ZrSe5 in Cmcm | r²SCAN with spin–orbit coupling (remark: The undoped crystal's own electrons and holes change the coefficient by 10 μV/K or more up to 10¹⁸ per cm³ at 300 K, up to 10¹⁹ at 600 K and up to 10²⁰ at 900 K, and the second set's often at heavier doping and lower temperature too. Those values, of which some even have their sign reversed, hang on the gap, and on giving electrons and holes the same relaxation time. r2SCAN usually makes a gap too narrow. HSE06 gives these bands a gap of 0.19 eV) | undoped conductivity over relaxation time (300 K) 0.49 ×10¹⁸ per Ω m s | undoped conductivity over relaxation time (600 K) 4.1 ×10¹⁸ per Ω m s | undoped conductivity over relaxation time (900 K) 9.7 ×10¹⁸ per Ω m s
BaYAgSe2S in Cmcm | r²SCAN with spin–orbit coupling | undoped conductivity over relaxation time (900 K) 0.00017 ×10¹⁸ per Ω m s
LiBaAs in P-6m2 | r²SCAN with spin–orbit coupling (remark: The undoped crystal's own electrons and holes change the coefficient by 10 μV/K or more up to 10¹⁸ per cm³ at 900 K, and the second set's often at heavier doping and lower temperature too. Those values hang on the gap, and on giving electrons and holes the same relaxation time. r2SCAN usually makes a gap too narrow. HSE06 gives these bands a gap of 1.20 eV) | undoped conductivity over relaxation time (a, 600 K) 0.00013 ×10¹⁸ per Ω m s | undoped conductivity over relaxation time (a, 900 K) 0.0077 ×10¹⁸ per Ω m s | undoped conductivity over relaxation time (c, 600 K) 0.00077 ×10¹⁸ per Ω m s | undoped conductivity over relaxation time (c, 900 K) 0.032 ×10¹⁸ per Ω m s
ordered CdSe0.5S0.5 in I-42d | HSE06 with spin–orbit coupling | undoped conductivity over relaxation time (900 K) 0.00011 ×10¹⁸ per Ω m s
RuBi4I2 in I4/m | HSE06 with spin–orbit coupling | undoped conductivity over relaxation time (600 K) 0.0038 ×10¹⁸ per Ω m s | undoped conductivity over relaxation time (900 K) 0.090 ×10¹⁸ per Ω m s
Cu3TaTe3Se in R3m | HSE06 with spin–orbit coupling | undoped conductivity over relaxation time (900 K) 0.00039 ×10¹⁸ per Ω m s
SrBiO3 in R-3c | HSE06 with spin–orbit coupling | undoped conductivity over relaxation time (300 K) 250 ×10¹⁸ per Ω m s | undoped conductivity over relaxation time (600 K) 250 ×10¹⁸ per Ω m s | undoped conductivity over relaxation time (900 K) 250 ×10¹⁸ per Ω m s
SbTeSe in C2/m | HSE06 with spin–orbit coupling | undoped conductivity over relaxation time (300 K) 0.030 ×10¹⁸ per Ω m s | undoped conductivity over relaxation time (600 K) 0.72 ×10¹⁸ per Ω m s | undoped conductivity over relaxation time (900 K) 3.0 ×10¹⁸ per Ω m s